First-principles data

When O1 P1 Zr3 (#148) is calculated with SevenNet-0 (machine-learned potential), the bulk modulus is 190 GPa.

When Ir1 Sr2 (#12) is calculated with r2SCAN, the mean density of states in a window of roughly ±0.2 eV centred on E_F is 0.541 states/eV per atom and the energy per atom referenced to the Fm-3m structure is -53.11 meV per atom.

When S4 Se1 Sn4 Te3 (#156) ((0001) biaxial strain, ε = +1%) is calculated with r2SCAN-L, the mean density of states in a window of roughly ±0.4 eV centred on E_F is 0.239 states/eV per atom.

We ran r2SCAN+SOC on Zr6AlGa2N3 (C2/m) and found that its mean density of states in a window of roughly ±0.4 eV centred on E_F is 0.360 states/eV per atom.